Formula	System	Functional	Remark	E_des(etch product) [eV]
fluorinated β-Ga2O3(010), with 11.6 F per nm²	reaction Ga(Me2amd)2* + F* → Ga vacancy + GaF(Me2amd)2(g) (Me2amd = N,N'-dimethylacetamidinate) at a top Ga atom (originally bonded to 3 F and 2 O), 1.37 nm² cell	rev-vdW-DF2//r2SCAN+rVV10	not checked against measurements; a state may be metastable; the surface is metastable, as it has a lower form	4.51
ZrF4 (β polymorph), (-111) surface	reaction Zr* + 4 F* → Zr vacancy + ZrF4(g) at a top Zr atom (originally bonded to 6 F), 1.80 nm² surface cell	r2SCAN+rVV10	not checked against measurements	2.75
unmodified (-111) face of monoclinic-phase HfO2	reaction Hf(SCH3)4* + 4 H* (on O) → Hf vacancy holding 4 H + Hf(SCH3)4(g) at a top Hf atom (originally bonded to 6 O), 1.31 nm² surface cell	HSE06-D3(BJ)//r2SCAN+rVV10	not checked against measurements; a state may be metastable; the last uptake includes an O atom's return to its site	5.48
surface-fluorinated α-Al2O3(0001), 10.2 F nm⁻²	reaction Al(OCH3)3* → Al vacancy + Al(OCH3)3(g) at a top Al atom (originally bonded to 3 F and 3 O), reconstructed surface, 1.37 nm² cell	HSE06-D3(BJ)//r2SCAN+rVV10	not checked against measurements; the starting site has a lower form; the surface has many rebuilt forms, and lower ones may exist	6.80
α-AlF3(01-12) with one added AlF3 unit	reaction Al(PMe3)2* + 3 F* → AlF3(PMe3)2(g) at the added Al atom (originally bonded to 5 F), 1.92 nm² cell	rev-vdW-DF2//r2SCAN+rVV10	not checked against measurements; a state may be metastable	3.07
NiCl2(10-14)	reaction Ni(CO)2* + 2 Cl* → Ni vacancy + NiCl2(CO)2(g) at a top Ni atom (originally bonded to 5 Cl), 1.44 nm² surface cell	r2SCAN+rVV10	not checked against measurements	2.03
MgCl2(10-14)	reaction Mg(C2H5)* + Cl* → Mg vacancy + MgCl(C2H5)(g) at a top Mg atom (originally bonded to 5 Cl), 1.56 nm² surface cell	r2SCAN+rVV10	not checked against measurements	2.88
LaF3(0001)	reaction La(CH3)* + 2 F* → La vacancy + LaF2(CH3)(g) at a top La atom (originally bonded to 9 F), 1.33 nm² surface cell	RPBE//r2SCAN+rVV10	not checked against measurements	2.75
5-fold site on the GaF3(01-12) surface	reaction Ga(py)2* + 3 F* → Ga vacancy + GaF3(py)2(g) (py = pyridine) at a top Ga atom (originally bonded to 5 F), 2.01 nm² surface cell	ωB97M-V//r2SCAN+rVV10	not checked against measurements; a state may be metastable	3.92
fluorinated anatase TiO2(101), with 10.3 F per nm²	reaction Ti(acac)2* + 2 F* → Ti vacancy + TiF2(acac)2(g) at a top Ti atom (originally bonded to 4 O and 2 F), 1.16 nm² cell	RPBE//r2SCAN+rVV10	not checked against measurements; crowded by its periodic images	-0.24
F-terminated m-ZrO2(-111) (18.0 F nm⁻²)	reaction Zr(CH3)2* + 2 F* → Zr vacancy + ZrF2(CH3)2(g) at a top Zr atom (originally bonded to already come out onto the surface, 6.4 Å from its site, and has 6 F), reconstructed surface, 1.33 nm² cell	ωB97M-V//r2SCAN+rVV10	not checked against measurements; includes a rearrangement of the surface; the surface has many rebuilt forms, and lower ones may exist; the surface is metastable, as it has a lower form	2.26
fluorinated w-ZnO(10-10) (11.9 F/nm²)	reaction Zn(OCH3)2* → Zn vacancy + Zn(OCH3)2(g) at a top Zn atom (originally bonded to 4 F and 1 O), 1.34 nm² surface cell	r2SCAN+rVV10	not checked against measurements; the surface is metastable, as it has a lower form	3.51
fluorinated bixbyite In2O3(111) with 3.4 F/nm²	reaction In(C2H5)* + 2 F* → In vacancy + InF2(C2H5)(g) at a top In atom (originally bonded to 3 O and 3 F), 1.78 nm² surface cell	HSE06-D3(BJ)//r2SCAN+rVV10	not checked against measurements; a state may be metastable	4.66
SrF2(111)	reaction Sr(OCH3)* + F* → Sr vacancy + SrF(OCH3)(g) at a top Sr atom (originally bonded to 7 F), 1.29 nm² surface cell	rev-vdW-DF2//r2SCAN+rVV10	not checked against measurements	6.07
CuCl2(001)	reaction Cu(hfac)* + Cl* → Cu vacancy + CuCl(hfac)(g) at a top Cu atom (originally bonded to 4 Cl), 1.67 nm² surface cell	HSE06-D3(BJ)//r2SCAN+rVV10	not checked against measurements; a lower magnetic state may exist; its electronic state is in doubt	1.71
CuI(110)	reaction Cu(CO)* + I* → Cu vacancy + CuI(CO)(g) at a top Cu atom (originally bonded to 3 I), 1.52 nm² surface cell	ωB97M-V//r2SCAN+rVV10	not checked against measurements; includes a rearrangement of the surface; the vacancy's form may be peculiar to r2SCAN+rVV10	3.07